Calculated properties

vdW-DF3-opt1 run on Bi2Sr2Ba2O (I4/mmm) finished: single-crystal elastic constant C33 = 62.07 GPa, single-crystal elastic constant C44 = 19.60 GPa, frequency of the highest optical mode at Γ in the computed cell = 248.4 cm⁻¹, Voigt-Reuss-Hill Poisson ratio ν_VRH = 0.261, isotropic aggregate VP = 3.345 km s⁻¹, transverse wave speed cT in a polycrystalline solid = 1.903 km s⁻¹
optB88-vdW run on ZrInCuSe3 (P21/m) (remark: doubtful: it includes the strain energy of another functional's geometry) finished: formation energy from the elements = -0.86 eV atom⁻¹